GeSi3 in P-4m2, +1% biaxial strain in the (100) plane / HSE06@PBE / calculated smallest direct gap: 1.127 eV